Relaxed structures from a DFT study of the reaction Sn-O + NH3 → Sn-NH2 + H-O of one molecule with one Sn-O bond in amorphous ZnSnO3

They can include metastable forms, forms that only their symmetry keeps from distorting, and reference structures, such as a clean host or a free molecule. Many lattices were held, and may come from another functional. Learned potentials proposed many of the starting structures, and made any amorphous part.

A cell of the film after the gas was taken out (63 O, 21 Sn and 21 Zn atoms), relaxed in r2SCAN+rVV10:
105
Lattice="10.7481 0.1436 -0.1822 0.1465 10.5261 0.0499 -0.184 0.0464 11.1782" pbc="T T T"
O 6.498 1.882 0.002
O 1.665 6.511 0.513
O 10.738 1.412 0.634
Zn 6.257 5.502 0.58
Sn 4.793 8.216 0.56
O 4.541 6.263 0.801
O 5.879 9.924 0.811
O 9.296 3.935 0.862
Zn 7.874 8.678 1.017
O 9.206 7.127 1.118
O 3.419 1.106 1.214
Sn 3.044 5.079 1.173
O 1.526 3.671 1.398
Sn 0.284 7.706 1.435
O 8.98 10.303 1.485
Zn 5.524 1.32 1.687
O 4.347 3.581 1.902
O 1.128 9.428 1.94
O 7.064 4.989 2.191
O 3.956 8.464 2.374
Sn 10.427 0.496 2.456
Sn 2.736 2.472 2.522
Sn 8.445 3.487 2.569
Zn 2.856 10.146 2.586
O 6.769 7.938 2.707
O 6.818 2.331 3.047
O 3.121 5.526 3.225
O 1.439 1.206 3.324
O 0.751 6.965 3.257
O 9.663 2.151 3.423
O 4.628 0.386 3.515
Zn 5.34 3.715 3.617
Sn 7.507 6.313 3.669
O 9.124 5.002 3.775
Sn 5.493 9.077 3.799
Sn 2.813 7.355 3.959
O 10.38 9.965 4.156
O 3.514 2.828 4.347
O 2.623 9.264 4.45
Sn 10.646 6.072 4.635
O 8.922 7.449 4.576
O 6.395 4.995 4.71
Zn 7.066 1.431 4.794
O 4.793 7.503 4.792
O 7 9.888 4.898
Zn 0.392 2.211 4.955
Zn 3.59 1.018 5.235
O 0.877 4.076 5.193
Zn 2.829 4.517 5.17
Sn 8.97 9.366 5.401
O 1.83 6.48 5.51
Zn 1.22 9.724 5.648
O 5.807 2.483 5.849
O 8.608 0.943 5.949
O 1.637 1.04 6.026
O 4.208 4.966 6.537
O 10.65 8.897 6.524
Sn 6.212 4.291 6.622
O 10.213 6.004 6.608
Zn 4.652 6.903 6.686
O 4.645 10.611 6.797
Zn 6.547 10.027 7.065
O 6.71 6.236 7.209
O 3.27 8.13 7.195
O 8.093 8.878 7.155
O 10.565 2.682 7.26
O 8.066 3.78 7.341
Zn 0.554 4.322 7.253
Zn 1.565 7.21 7.291
Zn 4.908 1.867 7.643
Sn 8.726 1.857 7.744
Zn 8.689 5.647 7.657
O 3.051 2.751 7.789
Sn 1.46 1.56 8.009
O 1.888 5.316 8.247
O 6.847 1.072 8.274
Sn 9.68 8.706 8.409
Sn 3.836 9.542 8.417
O 5.533 3.603 8.503
O 9.791 0.214 8.622
Sn 3.716 4.581 8.63
O 1.952 10.227 8.581
O 5.785 8.993 8.793
O 4.602 6.385 8.949
O 0.694 7.655 8.952
Sn 6.506 6.989 9.137
O 8.601 7.074 9.093
O 4.259 0.795 9.441
O 8.873 2.314 9.821
O 10.304 4.904 9.837
O 1.27 2.15 9.94
Zn 1.014 5.984 9.861
Zn 6.963 3.279 9.954
Sn 6.104 0.254 10.083
Zn 1.487 9.097 10.148
O 7.117 5.184 10.186
O 7.926 9.706 10.244
O 3.347 8.812 10.343
O 3.262 4.081 10.549
Zn 3.152 2.047 10.62
Sn 9.295 0.372 10.674
O 10.477 9.1 10.681
Zn 8.877 5.775 10.928
Sn -0.112 3.113 11.081
O 6.403 7.55 11.101
